DFT results

1. CaGa2O4 [Ama2]: DFT (r2SCAN) powder d 0.71 pm/V, largest d with pump and harmonic polarised alike 1.48 pm/V, Miller ratio 0.067 pm/V
2. Zr2Pt2GaBi [I-42d]: DFT (r2SCAN) powder d 137 pm/V, largest d with pump and harmonic polarised alike 188 pm/V, Miller ratio 0.029 pm/V